Q: What does r²SCAN+SOC give for a neutral W-on-Ir antisite (site 3 of 4) in W2Ir9Pt in P4/mmm (48-atom cell, from the pure elements) (remark: doubtful: it includes the strain energy of another functional's geometry)?
A: The formation enthalpy is 0.50 eV.

Q: What does rMS-RPBEl give for a substitutional Al impurity at the Si site in BaSi2TeO8 in C2/m (1 in 6)?
A: The net μ_spin per cell is 1 μB and the largest single-site spin moment (m_max) is 0.704 μB.

Q: What does r²SCAN+D3(BJ) give for a substitutional As impurity at the Se site (site 3 of 6) in MoWNbSe6 in Cm (1 in 18)?
A: The N(E) within ~0.4 eV of EF is 0.382 states/eV per atom.

Task: estimate the r²SCAN+D4 result for Hg3MgSeTe3(11-20) surface in R3m (11.3 Å film) (remark: doubtful: it includes the strain energy of another functional's geometry).
Answer: surface energy 0.27 J/m^2

Q: What does PET-OMat-S (machine-learned potential) give for Ga2CuAuAg in Fmm2?
A: The mixing energy relative to Ag2CuGa2 and Au2CuGa2 in the I4mm structure is -12.58 meV per atom.

Task: estimate the HSE result for Hg2Cd4Mg2AsTe7 in P1 (middle pair).
Answer: computed maximum gap around the Fermi energy 1.365 eV and computed E_LUMO − E_HOMO 0.000 eV

Q: What does HSE give for PdK2S2(100) surface in Immm (7.2 Å film)?
A: The EA is 2.00 eV.

Q: What does rSCAN give for Co2NiPt3Si6 in Pm?
A: The computed bandgap is 0.00 eV.

Task: estimate the HSE result for a substitutional As impurity at the Te site (site 5 of 6) in a sheet of Bi2SbGaTe6 (1 in 12) (remark: doubtful: the cells may differ in a second way, such as a distortion that only some of them made, so their differences needn't come from the stated change).
Answer: computed maximum gap around the Fermi energy 0.851 eV

Q: What does r²SCAN+D3(BJ) give for a substitutional Nb impurity at the Zr site (8-fold site) in Zr5Si3N in P63/mcm (1 in 20)?
A: The N(E) within ~0.4 eV of EF is 0.366 states/eV per atom.

Q: What does GGA-PBEsol give for the (10-10) surface of YPt2Sn in P63/mmc (11.7 Å film)?
A: The surface energy is 1.78 J/m^2.

Task: estimate the WC result for K4CsH5(100) surface in C2/m (11.7 Å film).
Answer: computed bandgap 2.53 eV